Computed values

Crystal & Symmetry & experiment & Theory & Remark & Result \\
\hline
Na2Ni3O5 & C2/m & - & r²SCAN+U & the magnetic order is undecided & net spin moment 0.20 μB per atom \\
BiZnBaAs & I4/mmm & - & r²SCAN+rVV10, with independent particles & - & extinction coefficient k of the film at 193 nm 2.06; refractive index n of the film at 193 nm 1.02 \\
ordered In$_{0.25}$Ga$_{0.75}$Se & P6$_{3}$mc & - & AMSET (on r²SCAN's bands) & - & electron mobility in the photodiode 589.9 cm2/V·s; hole mobility in the photodiode 90.2 cm2/V·s \\
Cr$_{2}$MoB$_{4}$ & Immm & - & r2SCAN meta-GGA & - & net spin moment 0.00 μB per atom \\
Rb$_{2}$SiAs$_{2}$ & Ibam & - & r2SCAN meta-GGA & - & lattice contribution to the thermal conductivity at 300 K, maximized over direction (Boltzmann equation, r2SCAN functional) 2.47 W/mK; lattice thermal conductivity enhancement on isotopic purification at 300 K (r2SCAN) 0.8 % \\
BaSm2PtO5 & #127 & - & r2SCAN meta-GGA & 4f moments left out & net spin moment 0.00 μB per atom \\
chalcopyrite InLiSe$_{2}$ & - & InLiSe2 (Pna21): band gap = 2.83 eV (298 K) & HSE06 hybrid DFT & - & calculated E$_{g}$ 2.58 eV \\
TbK$_{3}$Cl$_{6}$ & P2$_{1}$/c & - & HSE06 hybrid DFT & 4f levels left out & calculated E$_{g}$ 6.84 eV \\
CaYO(BO3) & Pnma & - & HSE06 hybrid DFT & - & calculated E$_{g}$ 6.06 eV \\
SnAgF$_{6}$ & P$\bar{1}$ & - & r2SCAN meta-GGA & - & maximum on-site magnetic moment 0.62 μ_B; volume magnetization μ$_{0M}$ 0.00 T; energy by which FM order is favored over the best competing order -2 meV per magnetic atom \\
zinc-blende MgTe & - & - & PBEsol, with the gap widened to HSE06's & - & high-frequency dielectric constant with the band gap corrected to the HSE06 value 4.9; static dielectric constant ε$_{0}$ with a scissor correction to the HSE06 gap 7.4 \\
MgInGaO4 & P4122 & - & r2SCAN meta-GGA & - & calculated lowest direct bandgap 2.84 eV \\
Zn$_{4}$MgY & P6/mmm & - & anisotropic Eliashberg theory in r²SCAN & - & anisotropic Eliashberg T$_{c}$ (r2SCAN) 1.3 K \\
(101) GaMgAgSe$_{3}$ surface & Cc & - & r²SCAN+rVV10 & - & surface formation energy 0.55 J/m² \\
Fe$_{2}$MnB$_{4}$ & Immm & - & phonons alone in PBEsol, with the spins held in order, at 300 K & - & electronic mean free path ℓ (300 K, phonon scattering only) 2.3 nm; resistivity due to electron-phonon scattering at 300 K 77.20 μΩ·cm \\
(10$\bar{1}$3) Ga$_{6}$La$_{2}$Sr surface & P6/mmm & - & r2SCAN meta-GGA & - & vacuum work function 3.63 eV \\